Calculated properties

AgSnSb [P3m1] (+1% (0001) biaxial strain) was studied in vdW-DF2, where its density of states within about 0.2 eV of the Fermi level equals 0.546 states/eV per atom, its mean Fermi velocity equals 6.800 10⁵ m/s, its energy relative to the unstrained cell equals 0.365 meV/atom and its mean in-plane stress, positive in tension equals 0.292 GPa.

CePt2Zn3 [P6/mmm] (-1% (0001) biaxial strain) was studied in PBEsol+SOC, where its density of states within about 0.2 eV of the Fermi level equals 1.396 states/eV per atom, its largest spin moment on one atom equals 0.095 μB and its largest orbital moment on one atom, in size equals 0.046 μB.

Within LDA, TaRe2S2Se4 [P3m1] is found to have a density of states within about 0.2 eV of the Fermi level of 0.883 states/eV per atom.

Co2FeB2 [P4/mbm] was studied in PBEsol, where its density of states within about 0.2 eV of the Fermi level equals 0.849 states/eV per atom, its spin polarisation near the Fermi level equals -14.74 %, its shear modulus (Hill average) equals 96.19 GPa, its Young's modulus (Hill average) equals 259.8 GPa, its elastic constant C11 equals 367.3 GPa and its elastic constant C12 equals 233.4 GPa.

Within r2SCAN, CrCu3 [I4/mmm] (remark: not the ground state) is found to have a density of states within about 0.2 eV of the Fermi level of 0.311 states/eV per atom, a spin polarisation near the Fermi level of 5.94 % and a largest spin moment on one atom of 3.629 μB.

Within vdW-DF2, In3P2Sb [I4/mmm] (at 2 GPa) is found to have a density of states within about 0.2 eV of the Fermi level of 0.677 states/eV per atom.

LuNi2 Laves phase [Fd-3m] was studied in PBEsol, where its density of states within about 0.2 eV of the Fermi level equals 0.627 states/eV per atom.

CaNiO2 [P4/mmm] (under an applied pressure of 8 GPa) was studied in PBEsol, where its density of states within about 0.2 eV of the Fermi level equals 0.579 states/eV per atom.

Within r2SCAN+SOC, Y2RePt3Si4 [P-4m2] (+4.5% (001) biaxial strain) is found to have a density of states within about 0.2 eV of the Fermi level of 0.376 states/eV per atom, an energy relative to the unstrained cell of 52.69 meV/atom and a mean in-plane stress, positive in tension of 10.61 GPa.

Within PBEsol, Zr5N4 [R-3m] is found to have a density of states within about 0.2 eV of the Fermi level of 0.511 states/eV per atom.

Cr2NiPt5 [I4/mmm] was studied in r2SCAN, where its density of states within about 0.2 eV of the Fermi level equals 0.914 states/eV per atom, its spin polarisation near the Fermi level equals 31.36 % and its largest spin moment on one atom equals 3.130 μB.

Within PBEsol, FeSi2 [Fm-3m] is found to have a density of states within about 0.2 eV of the Fermi level of 0.861 states/eV per atom and a mean Fermi velocity of 4.213 10⁵ m/s.